r²SCAN on HSE06 geometries gives Ti on Si's site next to interstitial C in 4H-SiC (P63mc) (4H polytype, charge +1, spin 1/2, on the quasi-cubic site of Si, about Cs symmetry) (remark: this charge is never the stable one) a total net spin on carbon atoms of 0.60 electrons, a total net spin on silicon atoms of 0.13 electrons and a total net spin on titanium atoms of 0.28 electrons. r²SCAN+rVV10 predicts that layered hexagonal (held flat) ZnO with Sn on 2.08% of the cation sites and compensating vacancies on 2.08% of the cation sites (stress-free, one quasi-random Zn46SnO48 cell) (remark: not checked against measurements) has a total energy relative to the wurtzite structure of 76.1 meV per formula unit. binary-encounter-Bethe (BEB) theory on G0W0 levels//ωB97X-D3(BJ) gives gaseous CrBr4 (name: chromium tetrabromide) (remark: not checked against measurements) an electron-impact total ionization cross section (TICS) at 12 eV of 0.755 Å², an electron-impact total ionization cross section (TICS) at 15 eV of 4.18 Å², an electron-impact total ionization cross section (TICS) at 20 eV of 9.25 Å², an electron-impact total ionization cross section (TICS) at 30 eV of 15.3 Å², an electron-impact total ionization cross section (TICS) at 50 eV of 19.5 Å² and an electron-impact total ionization cross section (TICS) at 70 eV of 19.9 Å². LAK on r²SCAN geometries gives a Ga atom (bonded to 5 O; 3.74 Å from the defect) at an O vacancy with one H 2.3 Å away (charge -1; as H on metal; the missing O was bonded to 1 In, 2 Ga and 1 Zn; the metals nearest to the vacant site are Ga at 1.6 Å, In at 1.7 Å, Ga at 2.5 Å, Zn at 2.6 Å and In at 3.7 Å) in amorphous phase of In-Ga-Zn-O with 1:2:1 cation stoichiometry (remark: such values missed their lab check; a learned potential made the glass; metals trap two of the electrons, and in HSE06 such forms are almost never as stable as charge +1) a ⁷¹Ga C_Q of 23.0 MHz. r²SCAN+rVV10 predicts that initially bare tetragonal SrTiO3(001), SrO-ended, after adsorbing 0.8 HBr per nm² (1.21 nm² cell) has a mean net atomic charge (Bader) of added Br with 2 Sr neighbors of -0.82 e and an average Br–Sr bond length of added Br bonded to 2 Sr of 3.191 angstrom. G0W0@ωB97X-D3(BJ)//ωB97X-D3(BJ) gives gaseous CH3CO (name: acetyl radical) (remark: not checked against measurements) a vertical ionization energy from occupied level 1 (counted from the HOMO, degenerate levels as one) of 8.6 eV, a vertical ionization energy from occupied level 2 (counted from the HOMO, degenerate levels as one) of 13.1 eV, a vertical ionization energy from occupied level 3 (counted from the HOMO, degenerate levels as one) of 14.2 eV, a vertical ionization energy from occupied level 4 (counted from the HOMO, degenerate levels as one) of 15.7 eV, a vertical ionization energy from occupied level 5 (counted from the HOMO, degenerate levels as one) of 16.1 eV and a vertical ionization energy from occupied level 6 (counted from the HOMO, degenerate levels as one) of 16.3 eV. r²SCAN+rVV10 predicts that a loss peak (mostly the Rh-H stretch of RhH bonded to 9 Rh and Si) in the infrared difference spectrum (after less before, reacting groups only, field normal to the surface, 20 cm-1 line width) of the step SiH2Cl* → SiH2* + Cl* (earlier: SiH2Cl2 dissociates at its bond to Cl) on uncovered (111) face of rhodium (1.0 nm² cell) (remark: not checked against measurements; the product may have lower forms) has an IR intensity loss per cell (equivalent single line of the same peak height) of 3.9 km/mol. rev-vdW-DF2 gives 3-atom niobium cluster on an unsupported MoS2 monolayer with one out of 16 upper-layer S atoms missing (unreacted with the surface) (remark: the same calculation in r2SCAN+rVV10 missed its lab check; rests on an intact structure that is metastable against reacting with the surface; the flat form isn't level) a total energy difference, heaped or upright configuration minus flat-lying configuration of 0.50 eV. DFT (r2SCAN) predicts that an O atom (bonded to 4 Ga at 1.91 to 2.25 Å) in amorphous-phase Ga2O3 (defect-free, quenched sample 5) (remark: such values missed their lab check; a learned potential made the glass; the sign means little, as η is near 1) has a C_Q (e²qQ/h) of ¹⁷O of 2.21 MHz and an EFG tensor asymmetry of 0.97. r²SCAN on HSE06 geometries gives C on N's site next to Y on Al's site in wurtzite AlN (P63mc) (charge 0, spin 1/2, about C3v symmetry, nucleus: Al with 4 N at 1.89 to 1.95 Å, 7.15 Å from the atom with the most spin) (remark: the isotropic part lacks core polarization) an isotropic component of the aluminum-27 hyperfine interaction of 1.32 MHz and a b(²⁷Al) = (A∥ − A_iso)/2 of 0.29 MHz. r²SCAN+rVV10 gives β-Si3N4(10-10) (clean starting surface, H(ads) surface density 4.5 nm⁻²) (1.32 nm² cell) (remark: a rebuilt layer, which a real surface needn't reach; from a provisional projection) an initial-state average ICOHP of the back bonds to N left unbroken, for surface Si that gains 1 added H neighbours of -9.75 eV and an average Si-N back-bond ICOHP after surface modification (unbroken bonds, surface Si with 1 added H) of -7.84 eV. DD-RSH-CAM gives Ru replacing Ge in argutite (GeO2) a Ru–O nearest-neighbour bond length for charge +2 of 1.86 angstrom, a displacement of Ru from the lattice site in charge state +2 of 0.10 angstrom, a Ru–O nearest-neighbour bond length for charge +1 of 1.90 angstrom, a displacement of Ru from the lattice site in charge state +1 of 0.00 angstrom, a Ru–O nearest-neighbour bond length for charge 0 of 1.95 angstrom and a displacement of Ru from the lattice site in charge state 0 of 0.00 angstrom. hybrid DFT (HSE06) gives the N–Sr complex (N_O–Sr_Hf) in baddeleyite-type HfO2 (charge +2, spin 1/2, on the O site with 3 Hf at a mean 2.08 Å, about C1 symmetry, nucleus: O with 4 Hf at 2.09 to 2.28 Å, 2.43 Å from the atom with the most spin) a spin-up minus spin-down p occupation in the atom's PAW sphere of 0.015 electrons. r²SCAN-D4/SMD//B3LYP-D4 gives Si–O bond scission by water in the low-k SiOCH cluster model Si(CH3)2(OH)–OH under aqueous conditions (3 further explicit waters, in pure water, associative path) (remark: this method missed its lab check; the change with temperature is unreliable) a per-bond log10 TST rate (rate in s⁻¹) in water alone at T = 80 °C of -6.8 and a per-bond log10 TST rate (rate in s⁻¹) in water alone at T = 160 °C of -5.0. DD-r²SCAN gives the Pd–H complex (Pd_Si–H_i) in diamond cubic Si (in its lowest form at each charge) a lowest eigenvalue of the elastic dipole tensor in charge state 0 (positive for lattice expansion) of -7.8 eV, a middle principal value of the elastic dipole tensor Pij at q = 0 (positive = expands the crystal) of 1.2 eV and a maximum eigenvalue of the elastic dipole tensor Pij for q = 0 (positive = expansive) of 8.5 eV. HSE06 on r²SCAN+rVV10 geometries gives tetragonal P42/nmc ZrO2 co-doped with Ta on 6.25% of cation sites and N on 3.12% of anion sites (stress-free, one quasi-random Zr30Ta2O62N2 cell) (remark: not checked against measurements) a shift of the highest occupied level from its position in the polar Pca2_1 phase, using anion alignment of -0.13 eV and a CBO with respect to the polar Pca21 phase, aligned at the anions of 0.18 eV.